Simulation summary

- layered hexagonal (held flat) AlN with Sc on 27.1% of the cation sites, clamped to the wurtzite phase's (0001) plane at +1% biaxial strain, one quasi-random Al35Sc13N48 cell: r2SCAN (remark: not checked against measurements) unit-cell edge length a 3.264 angstrom, c-axis length 4.438 angstrom